amorphous SiO2 with 4.1 F per nm², C atom (in CH3AlCl; bonded to 3 H and Al) of reacted AlMe2Cl (split into CH3AlCl (on O) and CH3 (on Si)), coverage 0.69 per nm² / r2SCAN ΔSCF on r2SCAN+rVV10 geometries (remark: its lab check passed, but had no case like this; one small patch, and a learned potential made the glass; the surface is metastable, as it has a lower form; other products may be lower) / core-level C 1s binding energy (from the vacuum level of the adsorbate-free surface, calibrated to one measured line) 289.37 eV